First-principles data

rhombohedral Pt₁₂Te₁₅I [R3m, no. 160] / rMS-RPBEl / N(E) within ~0.4 eV of E_F: 0.350 states/eV per atom
monoclinic Pt₂Hf₂Se₅Te₃ [Pm, no. 6], point defect Cl(Se) (site 3 of 5), substitution level 1/10 / HSE06+D3(BJ) (remark: doubtful: it includes the strain energy of another functional's geometry) / substitution energy E_sub: -0.37 eV
rhombohedral RuLiO₃ [R3̄c, no. 167] / MACE-MPA-0 (machine-learned potential) / VRH shear modulus G: 67.71 GPa / aggregate Young's modulus Y (VRH): 177.6 GPa / elastic stiffness c11: 281.6 GPa / elastic stiffness c12: 121.7 GPa / elastic stiffness c13: 111.0 GPa / elastic stiffness c33: 191.5 GPa
trigonal VHf₂CN₂ [P3m1, no. 156] / r2SCAN meta-GGA / formation energy per atom: -1.42 eV/atom
Sn2TeS6 [P-31m], sheet, 4 layers / r²SCAN+D3(BJ) (remark: doubtful: the cell may not be fully relaxed) / valence band maximum below the vacuum level: 6.10 eV
monoclinic Ga₇Cu₂Sr₃ [C2/m, no. 12] / DFT (PBEsol) / N(E) within ~0.4 eV of E_F: 0.382 states/eV per atom
orthorhombic ZnRhTi [Cmcm, no. 63] / rMS-RPBEl / N(E) within ~0.4 eV of E_F: 0.576 states/eV per atom
monoclinic ZrMg₂O₄ [C2/m, no. 12], (010) surface plane, film thickness 6.6 Å / r2SCAN meta-GGA / surface energy: 1.33 J/m^2
orthorhombic Sc₄Sb₃Se [Pmm2, no. 25], point defect Te(Se), substitution level 1/4 / rMS-RPBEl (remark: doubtful: it includes the strain energy of another functional's geometry) / substitution energy E_sub: 0.50 eV
monoclinic Ga₁₀Ru₄CaSr [C2/m, no. 12] / rVV10 / N(E) within ~0.4 eV of E_F: 0.505 states/eV per atom
cubic GaFe₆Ge [Fm3̄m, no. 225] / LAK (remark: doubtful: it includes the strain energy of another functional's geometry) / formation energy per atom: 0.00 eV/atom
rhombohedral SrLi₂Na₂P₂ [R3̄m, no. 166], point defect Ni(Li), substitution level 1/14 / r²SCAN+rVV10 (remark: doubtful: the run may have ended in a false, metastable or unconverged electronic or spin state) / calculated max. energy gap near E_F: 0.567 eV / calculated occupied-unoccupied gap: 0.000 eV
Rh4Ni [I4/m], neutral Ni-on-Rh antisite, 30-atom cell / r2SCAN meta-GGA / N(E) within ~0.4 eV of E_F: 1.511 states/eV per atom
rhombohedral Sn₂GeSi₃N₈ [R3m, no. 160], point defect Bi(Sn) (4-fold site), substitution level 1/4 / DFT (PBEsol) (remark: doubtful) / substitution energy E_sub: 2.99 eV
orthorhombic Pb₅S₃SeTe [Imm2, no. 44], (100) surface plane, film thickness 8.5 Å / DFT (PBEsol) / EA: 3.74 eV
monoclinic CuScCaSe₃ [P2₁/m, no. 11] / r2SCAN meta-GGA / harmonic mean of the directional hole effective masses: 0.695 m_e
tetragonal Hf₂Si (dihafnium silicide) [I4/mcm, no. 140], point defect Nb(Hf), substitution level 1/16 / r2SCAN meta-GGA / substitution energy E_sub: 0.16 eV
SrSn2Se3 [P-3m1], (10-10) surface, 7.4 Å film / HSEsol / calculated direct gap E_g,dir: 0.849 eV
tetragonal Al₃RhRu₂ [P4/mmm, no. 123] / PET-OMat-S (machine-learned potential) / formation energy per atom: -0.80 eV/atom
tetragonal PdLaMgSi₂ [I4̄m2, no. 119], (100) surface plane, film thickness 6.3 Å / PET-MAD-S 1.6 (machine-learned potential) / surface energy: 1.45 J/m^2
monoclinic Cd₃S₂Se [Cc, no. 9] / PET-MAD-S 1.6 (machine-learned potential) / mean atomic volume: 26.4 Å³ per atom
orthorhombic CuC₂N₃ (copper(I) dicyanamide) [Cmcm, no. 63], point defect Pt(Cu), substitution level 1/6 / HSE06+D3(BJ) / calculated max. energy gap near E_F: 1.494 eV / calculated occupied-unoccupied gap: 0.000 eV
rhombohedral In₄PAs₃ [R3̄m, no. 166] / MACE-MPA-0 (machine-learned potential) / formation energy per atom: -0.03 eV/atom
ZrTi3C2S2 [P3m1], neutral C vacancy (next to 6 Ti), 32-atom cell, from the pure elements / HSE06 hybrid DFT (remark: doubtful: it includes the strain energy of another functional's geometry) / formation energy E_f: 3.16 eV
cubic Al₂CoMn [Fm3̄m, no. 225] / PBEsol+DMFT / largest lasting magnetic moment of any d shell in the paramagnetic regime: 2.133 μ_B / maximum instantaneous local moment of a d shell: 2.642 μ_B
trigonal Al₂WTi₃C₂ [P3m1, no. 156] / r2SCAN meta-GGA / mean atomic volume: 13.6 Å³ per atom
Pt₂Hf₂S₃Se₅, point defect V(Se)⁰ (site 2 of 3) in a sheet, cell size N_atoms = 36 / HSE06 hybrid DFT (remark: doubtful) / valence band maximum below the vacuum level: 6.00 eV
Ca2ZrSnS6 [P21/c] / PBE0@PBE / calculated direct gap E_g,dir: 2.270 eV
monoclinic CoBaSe₂O₈ [C2/m, no. 12] / PBEsol+DMFT / largest lasting magnetic moment of any d shell in the paramagnetic regime: 2.854 μ_B / maximum instantaneous local moment of a d shell: 2.884 μ_B
monoclinic Mo₂SeTe₃ [Pm, no. 6], 2D sheet, number of layers: 3 / r²SCAN+D3(BJ) / average nearest-neighbour interatomic distance: 2.641 Å / geometric thickness (center to center of the outermost atoms): 17.88 Å / mean spacing of neighbouring layers: 6.997 Å
IrFe₃, slab model of the (100) surface, thickness ≈ 8 Å, indexed as {0001} in the underlying hexagonal cell / PBEsol+DMFT / largest lasting magnetic moment of any d shell in the paramagnetic regime: 1.695 μ_B / maximum instantaneous local moment of a d shell: 2.383 μ_B / quasiparticle mass enhancement 1/Z: 2.741
cubic BiAu₄Ba [F4̄3m, no. 216] / DFT (PBEsol) / incompressibility: 96 GPa